## α-AlF3(01-12) with a single AlF3 ad-unit, reaction Al(NMe2)2* + F* → AlF(NMe2)2(g) at the added Al atom (originally bonded to 5 F), 1.92 nm² cell
rev-vdW-DF2//r²SCAN+rVV10 results
remark: not checked against measurements
etch product desorption energy: 3.64 eV

## isolated system of one neutral vanadium atom and one neutral iridium atom, lowest electronic state found, the interaction energy over the bare nuclei's repulsion
scalar-relativistic r²SCAN results
remark: not checked against measurements; r2SCAN's free V atom has a configuration that isn't the lowest in CCSD(T); lacks spin-orbit coupling, which matters here
screening function of the repulsive pair potential at 1 Å: 0.00520
screening function of the repulsive pair potential at 1.1 Å: 0.00336
screening function of the repulsive pair potential at 1.2 Å: 0.00210
screening function of the repulsive pair potential at 1.3 Å: 0.00123
screening function of the repulsive pair potential at 1.4 Å: 0.000635
screening function of the repulsive pair potential at 1.5 Å: 0.000247

## aqueous half-reaction [Cu(C6H5N3)(H2O)5]²⁺ + e⁻ ⇌ [Cu(C6H5N3)(H2O)2]⁺ + 3 H2O, ligand, in any protonation state: benzotriazole
r²SCAN-D4/SMD//B3LYP-D4 with no outer waters and a literature proton hydration energy results
remark: the same calculation in ωB97M-V/SMD missed its lab check; the method's mean absolute error on like measurements is 0.26 V; a structure keeps a stray imaginary mode
standard reduction potential vs. SHE: 0.55 V

## wurtzite aluminium nitride, H–Ga defect pair (H_i–Ga_Al), charge +1
r2SCAN results
remark: such values missed their lab check
initial-state ΔBE(N 1s) vs. defect-free crystal (single atom at r = 4.8 Å from defect center): 1.38 eV

## (0001) face of β-Si3N4 (6.0 NH2 + 6.0 NH per nm²) after adsorption of 4.0 HF per nm², removal of one surface atom as NH3(g), 1.50 nm² cell
rev-vdW-DF2//r²SCAN+rVV10 results
remark: not checked against measurements; an upper bound
E_rem, lowest value among the sites found, any ligands sourced from the surface: 0.48 eV

## amorphous In-Ga-Zn-O (In:Ga:Zn = 3:1:2), Ga atom (neighbours O at 1.80, 1.85 and 1.87 Å; nearest metal Zn at 2.78 Å; 1.67 Å from the defect) with the most spin in its sphere at an O vacancy (charge +1; the missing O was bonded to 2 In and 1 Ga; nearest metals Ga at 1.7 Å, In at 2.2 Å, In at 2.4 Å, Ga at 3.2 Å and Zn at 3.4 Å)
HSE06 on r²SCAN geometries results
remark: not checked against measurements; a learned potential made the glass; it may ionize in a larger cell; this method's Ga and In couplings were 30 to 70% too small in two measured radicals; the isotropic part lacks core polarization; this form is never the stable one in HSE06
isotropic hyperfine coupling a_iso of gallium-69: 1227 MHz
principal ⁶⁹Ga hyperfine coupling constant of smallest magnitude: 1165 MHz
intermediate-magnitude principal value of the ⁶⁹Ga hyperfine tensor: 1169 MHz
principal value of A(⁶⁹Ga) with the largest magnitude: 1346 MHz

## HCOOH(ads) → HCOO(ads) + H(ads) on the Rh(111) surface
harmonic transition-state theory on rev-vdW-DF2 results
remark: this method missed its lab check on barriers
log10 kf(200 °C) in s⁻¹: 10.5
log10 kf(300 °C) in s⁻¹: 11.0
log10 kf(400 °C) in s⁻¹: 11.3
log10 of the reverse rate constant in s⁻¹ at 300 °C, per site at unit coverages: 5.4
log10 of the fraction of gas-phase collisions with the surface that lead to reaction at 300 °C: -0.1

## [Mn(C4H4O6)(H2O)3] dissolved in water, octahedral, sextet, ligand bound by 1 alcohol OH and 2 carboxyl O, protonated at alcohol O and coordinated alcohol O; ligand, in any protonation state: L-tartrate
ωB97M-V/SMD//B3LYP-D4 with no outer waters results
E_HOMO: -9.074 eV
E(LUMO) (may correspond to a diffuse state): 0.516 eV
continuum-model energy of solvation: -312.6 kJ mol⁻¹
net dipole moment: 26.74 D

## cleavage of the Ti–O bond by HF in water for the Ti(OH)3-OTi(OH)3 cluster model of TiO2, 3 further explicit waters, etchant at 1 mol/L, a path on which the metal first binds the new group
r²SCAN-D4/SMD//B3LYP-D4 results
remark: this method missed its lab check; in ωB97M-V/SMD it lies below a neighboring minimum, so is no barrier from that side; includes the metal's uptake of water; the metal may hold too few waters; forms with a further bridge, which can be much lower, were left out
free energy of TS1 (Ti–F formation with H transfer) relative to the isolated reactants at 25 °C: 9.9 kJ mol⁻¹

## the aqueous cleavage of the Ge-H bond of GeH(GeH3)2-H (a cluster model of germanium) by H2F3⁻, 3 further explicit waters, etchant at 1 mol/L, direct path with no adduct
r²SCAN-D4/SMD//B3LYP-D4 results
remark: this method missed its lab check
relative Gibbs energy of the pre-reactive complex (25 °C, separated reactants as zero): 29.1 kJ mol⁻¹
ΔGTS relative to the free reactants at 25 °C (Ge–F formed, Ge–H broken, H transferred): 122.4 kJ mol⁻¹
Gibbs free energy of the product complex relative to the separated reactants at 25 °C: 22.6 kJ mol⁻¹

## amorphous In-Ga-Zn-O (In:Ga:Zn = 3:1:1), metal atom (of those within 4 Å) whose 1s level changes most at an O vacancy (charge +2)
r²SCAN ΔSCF results
remark: not checked against measurements; a learned potential made the glass; without the cell's charged background, about 0.2 eV higher per unit of positive charge; some sites include a lasting rearrangement of the glass
Zn 2p ⟨ΔEb⟩ over 5 Zn sites (zero at the mean Zn binding energy of the film without defects): 0.64 eV
lowest Zn 2p binding energy shift among 5 Zn sites with respect to the Zn average in the defect-free film: 0.41 eV
maximum ΔEB(Zn 2p) over 5 Zn-occupied sites, referenced to the mean for Zn in the defect-free film: 0.99 eV

## C54 titanium disilicide, migration of the Sn_Ti–V_Ti pair, path: the lowest for long-range travel along one line
RPBE results
remark: a rival form or path lies close; not checked against measurements
migration volume (positive if pressure raises the barrier): 9.8 Å^3
strain derivative of the migration barrier for biaxial strain in the (001) plane (tensile positive): -154 meV/%
strain derivative of the migration barrier for uniaxial stress along [100] (tensile strain positive): -70 meV/%